Task: estimate the PBEsol ΔSCF on r²SCAN+rVV10 geometries result for an N atom (in H8NSi3; bonded to 3 Si) of reacted trisilylamine (split into H8NSi3 (on Si) and H (on Si)) on bare Si(100), with buckled dimers (p(2×2)) (coverage 0.85 per nm²) (remark: its lab check passed, but had no case like this; other products may be lower).
Answer: core-level N 1s binding energy (from the vacuum level of the adsorbate-free surface, calibrated to one measured line) 403.35 eV

Task: estimate the detailed balance with unit sticking on RPBE//rev-vdW-DF2 result for N2 adsorbed on Ni-terminated δ-Ni2Si(100) (axes b < a < c) (remark: the same calculation in rev-vdW-DF2 missed its lab check on binding energies).
Answer: log10 of the desorption rate constant in s⁻¹ (200 °C) 9.7, log10 of the desorption rate constant in s⁻¹ (300 °C) 10.6 and log10 of the desorption rate constant in s⁻¹ (400 °C) 11.2

Q: What does RPBE on rescaled r²SCAN geometries give for a free-standing 1.07 nm thick (001) film of TiSi2 (space group Fddd) (with a the shortest axis and c the longest, 5 atomic layers) (remark: functionals differ widely on its moments)?
A: The largest atomic magnetic moment is 0.00 μB.

Task: estimate the r²SCAN+rVV10 on rev-vdW-DF2 geometries result for Y adatom on a free-standing 1H-NbS$_{2}$ monolayer containing a single top-layer S vacancy (remark: this method missed its lab check; noisy, as this method makes the sheet falsely magnetic; a site away from the opening is lower).
Answer: binding energy (at its deepest site, against the free atom, positive if bound) 6.68 eV and energy relative to an adatom on the pristine sheet (at its deepest site) 0.34 eV

Task: estimate the harmonic transition-state theory on optB88-vdW//rev-vdW-DF2 result for the reaction SiCl4* → SiCl3* + Cl* on Co(0001) (remark: the same calculation in rev-vdW-DF2 missed its lab check on barriers; DFT didn't follow the whole path).
Answer: log10 of the forward rate constant in s⁻¹ (200 °C) 7.0, log10 of the forward rate constant in s⁻¹ (300 °C) 8.0, log10 of the forward rate constant in s⁻¹ (400 °C) 8.7, log10 of the backward rate constant in s⁻¹ (300 °C, per site at unit coverages) -6.0 and log10 of the reaction probability per collision from the gas (300 °C) -3.2

Q: What does r²SCAN+rVV10 give for a 5-layer stack of BN in Ab Bc Cb Ac Cb stacking (stacking listed bottom to top, anions in uppercase) (remark: not checked against measurements)?
A: The mean electrostatic potential at layer 5's atoms minus layer 4's (from the bottom) is 90.3 mV and the electron transfer upward from layer 4 to layer 5 is -2.99 ×10¹² cm⁻².

Task: estimate the r²SCAN result for an O atom (bonded to 3 In; 3.86 Å from the defect) at interstitial H (charge +1; as a hydroxyl; nearest metals Zn at 2.5 Å, In at 2.6 Å, Ga at 2.6 Å, In at 2.7 Å and In at 3.0 Å) in a-In–Ga–Zn–O with cation ratio In:Ga:Zn = 4:1:1 (remark: not checked against measurements; a learned potential made the glass; without the cell's charged background, about 0.2 eV higher per unit of positive charge; with the core hole its sign may differ).
Answer: initial-state O 1s binding-energy shift (relative to its element's mean in the defect-free film) -0.22 eV and initial-state O 1s binding-energy shift (relative to the same atom without the defect) -0.07 eV

Task: estimate the PBEsol ΔSCF on r²SCAN geometries result for Sb$_{\mathrm{Si}}$ in sinoite (disilicon dinitride oxide) (charge +1, atom: Si with 1 O at 1.62 Å and 3 N at 1.70 to 1.74 Å, 3.1 Å from the defect) (remark: such values missed their lab check; the frozen core may make Si's shifts 10 to 20% too large).
Answer: core-level Si 2p binding-energy shift (relative to the perfect crystal) 0.76 eV

Task: estimate the transition-state theory on rev-vdW-DF2//r²SCAN+rVV10 result for benzaldehyde adsorbed on clean (110) facet of Mo (surface cell area 1.12 nm², p = 10 Pa) (remark: this method missed its lab check on desorption).
Answer: log10 of the equilibrium fractional coverage by the intact molecule, ignoring reactions (250 °C) 0.0

Q: What does r²SCAN with semicore states give for a Zn atom (bonded to 4 O at 1.89 to 2.07 Å) in amorphous In-Ga-Zn oxide (In:Ga:Zn = 1:3:2) (defect-free, quenched sample 2) (remark: such values missed their lab check; a learned potential made the glass)?
A: The quadrupole coupling C_Q of ⁶⁷Zn is 21.5 MHz.

Task: estimate the ωB97M-V/SMD//B3LYP-D4 result for the second transition state for H$_{3}$PO$_{4}$-assisted hydrolysis of the Si–N bond in the silicon nitride cluster model Si(NH$_{2}$)$_{2}$(OH)-N(SiH$_{3}$)$_{2}$ in aqueous solution (3 further explicit waters, etchant at 1 mol/L, associative path; at this point: H transfer).
Answer: Si-N Wiberg bond order (bond to the leaving group) 0.72, intrinsic atomic orbital charge on the central Si 1.77 e and intrinsic atomic orbital charge on the leaving N -1.33 e

Task: estimate the LC-ωPBE-D3(BJ)/SMD//B3LYP-D4 with no outer waters result for the aqueous conversion of [Zr(C2O4)(H2O)6]²⁺ (dodecahedral, singlet, ligand bound by 2 carboxyl O) to [Zr(C2O4)(H2O)5]²⁺ (capped trigonal prismatic, singlet, ligand bound by 2 carboxyl O) (balanced by liquid water; ligand, in any protonation state: oxalate) (remark: not checked against measurements).
Answer: standard Gibbs energy change at 25 °C 7.7 kJ/mol

Task: estimate the ωB97M-V//ωB97X-D3(BJ) result for gaseous GeCl(NH2)3 (name: triaminochlorogermane).
Answer: root-mean-square radius of the extra electron's orbital in the relaxed anion 2.1 Å

Q: What does optB88-vdW//r²SCAN+rVV10 give for the reaction [C5HF6O2]* + MoCl5 → Cl* + [C5HF6O2]MoCl4 at a full inhibitor layer of hexafluoroacetylacetone (enol) (bound by Hhfac + NH2* → C5HO2F6* + NH3; 1.7 per nm²), less one molecule per cell, on amorphous Si$_{3}$N$_{4}$, surface groups: 4.3 NH$_{2}$/nm² + 4.3 NH/nm² (1.16 nm² surface unit cell) (remark: not checked against measurements; its edge-sharing tetrahedra may be unusually reactive; one patch of a glass that a learned potential made; other bonds change too; the slab has a lower form)?
A: The reaction energy (from the separated reactants to the adsorbed products) is -1.35 eV and the reaction energy (from the separated reactants to the separated products) is -0.12 eV.

Q: What does ωB97M-V//ωB97X-D3(BJ) give for gaseous EtCOMe (name: 2-butanone)?
A: The change in the cation's energy on relaxing from the neutral's geometry is -0.11 eV.

Q: What does LDA give for wurtzite Al0.75Sc0.25N with Ga on 50% of the cation sites (stress-free, one quasi-random Ga24Sc12Al12N48 cell) (remark: the same calculation in r2SCAN+rVV10 missed its lab check)?
A: The optical permittivity perpendicular to c is 5.72 and the optical permittivity along c is 5.93.

Q: What does ωB97M-V without VV10//ωB97X-D3(BJ) give for gaseous Hf(OH)2 (name: dihydroxohafnium)?
A: The dipole moment is 1.70 D.

Task: estimate the LDA result for wurtzite AlN doped with 8.33% Yb on the cation sites (zero external stress, random alloy modelled by one Al$_{44}$Yb$_{4}$N$_{48}$ SQS, no domain walls) (remark: not checked against measurements).
Answer: piezoelectric constant e33 1.87 C/m², piezoelectric constant e31 -0.72 C/m², piezoelectric constant e15 -0.35 C/m² and piezoelectric constant e31,f of a clamped film -1.44 C/m²

Task: estimate the rev-vdW-DF2 result for CH$_{3}$/θ-CuAl$_{2}$(001) (Al termination, Cu precoverage 21.9 nm⁻²) (1.46 nm² surface supercell) (remark: the surface itself rearranges; the layer rearranges into a lower form than its reference; the layer has a lower arrangement that the search missed; the layer is metastable).
Answer: net Bader charge on the adsorbate -0.33 e, work function change on adsorption -0.05 eV and highest harmonic wavenumber of the adsorbate 2930 cm-1

Q: What does ωB97M-V//ωB97X-D3(BJ) give for gaseous Al(SH)3 (name: tris(sulfanyl)aluminium)?
A: The change in the cation's energy on relaxing from the neutral's geometry is -0.56 eV.

Task: estimate the a collision-limit estimate on CCSD(T)//PBE0-D3(BJ) result for the gas-phase reaction Ta(NtBu)(OEt)3 → Ta(NtBu)(OEt)2 + OEt (remark: not checked against measurements).
Answer: log10 of an upper bound on the high-pressure rate constant in s⁻¹ (200 °C) -31.7, log10 of an upper bound on the high-pressure rate constant in s⁻¹ (300 °C) -22.4 and log10 of an upper bound on the high-pressure rate constant in s⁻¹ (400 °C) -15.8

Q: What does ωB97X-D3(BJ) give for gaseous Hf(OSiF(OSiH3)2)Cl3?
A: The dipole moment is 1.37 D.

Task: estimate the r²SCAN+rVV10 result for a (001)-oriented ferroelectric PbTiO$_{3}$ film (P4mm) sandwiched between short-circuited VN(001) electrodes (17 cation planes thick, ending in TiO2, rock-salt VN strained to fit the film, abrupt single-domain model, at the interface that the polarization points toward) (remark: not checked against measurements; the electrode is strained by up to 5.3%).
Answer: areal density of contacts from the film's Ti to the electrode's V 26.6 per nm², shortest length of contacts from the film's Ti to the electrode's V 2.74 Å and mean length of contacts from the film's Ti to the electrode's V 2.74 Å

Task: estimate the PBE0-D3(BJ)//ωB97X-D3(BJ) result for the gas-phase dissociative ionization e⁻ + PtMe2(cod) → PtMe(cod) + CH3⁺ + 2 e⁻ (cod: 1,5-cyclooctadiene) (remark: not checked against measurements).
Answer: thermochemical threshold energy at 0 K 12.98 eV